Computed values

compound	symmetry	functional	result
cubic NbMnRuIr	F$\bar{4}$3m	r²SCAN	interband ε2 (0.5 eV) 50; interband ε2 (0.75 eV) 39; interband ε2 (1 eV) 32; interband ε2 (1.25 eV) 36; interband ε2 (1.5 eV) 23; interband ε2 (2 eV) 29
VCoPt2	P4/mmm	r²SCAN	mean Bader charge (V) 1.30 e; mean Bader charge (Co) 0.32 e; mean Bader charge (Pt) -0.81 e